Simulation summary

| compound | space group | method | theoretical band-gap energy [eV] |
|---|---|---|---|
| Ba3La2Ti2Nb2O15 | P-3m1 | HSE06 | 4.03 |